DFT results

Within DD-PBE0 on HSE06 geometries, a pair made of nitrogen replacing oxygen and silicon replacing gallium in InGaZnO4 (IGZO) (P2/m) (Ga and Zn ordered in rows, charge +1, spin 1/2, on the O site with 2 Ga and 2 Zn at a mean 2.03 Å, about C1 symmetry, nucleus: Si with 3 O at 1.64 to 1.69 Å and 1 N at 1.76 Å, part of the defect, 1.76 Å from the atom with the most spin) is found to have a Voronoi atomic spin population ρ of -0.004 electrons. Within PBEsol on HSE06 geometries, a germanium vacancy in zinc blende GeSi (an ordered alloy, charge -3, spin 1/2, about C2v symmetry, nucleus: Ge with 4 Si at 2.41 to 2.56 Å, 2.56 Å from the atom with the most spin, mean of 2 alike) (remark: a lower, rearranged state exists; the state is in doubt) is found to have a Voronoi atomic spin population ρ of 0.065 electrons.